{"compound": "Y2Ir3Cu", "space_group": "R-3m", "method": "r2SCAN meta-GGA", "E_form [eV per atom]": -0.72}
{"compound": "Co5Sc2Si2Sn", "space_group": "P4/mbm, tetragonal", "method": "r2SCAN meta-GGA", "DOS at the Fermi level (SOC included) [per eV per atom]": 0.33}
{"compound": "Ga3Sc2", "space_group": "Fdd2, orthorhombic", "method": "r2SCAN meta-GGA", "calculated band gap E_g [eV]": 0.00}
{"compound": "Ba2GaIn7", "space_group": "P-4m2, tetragonal", "method": "r2SCAN meta-GGA", "Im ε_inter at ħω = 0.5 eV": 52, "Im ε_inter at ħω = 0.75 eV": 29, "Im ε_inter at ħω = 1 eV": 24, "Im ε_inter at ħω = 1.25 eV": 27, "Im ε_inter at ħω = 1.5 eV": 27, "Im ε_inter at ħω = 2 eV": 25}
{"compound": "CsInS4Y2", "space_group": "P-6m2, hexagonal", "method": "r²SCAN+rVV10", "shortest Y–S distance [Å]": 2.75, "shortest In–S distance [Å]": 3.20, "shortest Cs–S distance [Å]": 3.44}
{"compound": "barium hexafluoroiridate(IV)", "space_group": "R-3, rhombohedral", "method": "r2SCAN meta-GGA", "conduction-band density-of-states effective mass [m₀]": 13, "N_c at 300 K [per cm³]": 1.1e+21, "spacing of the two lowest conduction bands in the spin channel of the CBM [eV]": 2.81, "spin splitting between the conduction band edges [eV]": 2.55, "hole effective mass [m₀]": 22, "hole DOS effective mass [m₀]": 19}
{"compound": "Au2HfMg", "space_group": "Fm-3m, cubic", "method": "r2SCAN meta-GGA", "Im ε_inter at ħω = 3 eV": 8.0, "Im ε_inter at ħω = 5 eV": 6.8}
{"compound": "H4SeTm2", "space_group": "R-3m, rhombohedral", "method": "r2SCAN meta-GGA", "in-plane electron effective mass m*_ab [m₀]": 0.65, "electron effective mass along c [m₀]": 0.43}
{"compound": "BaSrAl", "space_group": "I4mm", "method": "r2SCAN meta-GGA", "position of the reflectivity dip [nm]": 440, "dip reflectance [%]": 39}
{"compound": "Sr2AcBiO6", "space_group": "P21/c", "method": "r2SCAN meta-GGA", "shortest Bi–O distance [Å]": 2.10, "shortest Ac–O distance [Å]": 2.43, "shortest Sr–O distance [Å]": 2.51}
{"compound": "AgBaNbSe4", "space_group": "P2_1/m, monoclinic", "method": "r²SCAN+rVV10", "conduction-band density-of-states effective mass [m₀]": 4.8, "N_c at 300 K [per cm³]": 2.6e+20, "E_CB2 − E_CB1 [eV]": 0.00, "hole effective mass [m₀]": 1.4, "hole DOS effective mass [m₀]": 1.9, "valence band effective density of states N_v at 300 K [per cm³]": 6.4e+19}
{"compound": "SrLa14Mg", "space_group": "P4/mmm", "method": "r2SCAN meta-GGA", "site-projected magnetic moment of Sr [Bohr magnetons]": 0.06}
{"compound": "HoP3Zn3", "space_group": "P6_3/mmc, hexagonal", "method": "HSE06 hybrid DFT", "remark": "4f levels left out", "calculated minimum direct band gap [eV]": 1.99}
{"compound": "Nb2Se8Te", "space_group": "I422, tetragonal", "method": "r²SCAN+rVV10", "electric field gradient V_zz at Te [×10²¹ V/m²]": 54.4, "electric field gradient asymmetry η at the tellurium nucleus": 0.00}
{"compound": "Nb2TiV", "space_group": "P4/mmm, tetragonal", "method": "r2SCAN meta-GGA", "volume-normalised absorption cross-section of a small spherical particle in water over 400–700 nm [μm²/μm³]": 12, "volume-normalised absorption cross-section of a small spherical particle in water over 700–1350 nm [μm²/μm³]": 5.0}
{"compound": "Al2RhY6", "space_group": "P-62m, hexagonal", "method": "r2SCAN meta-GGA", "N(E_F) [per eV per atom]": 0.95}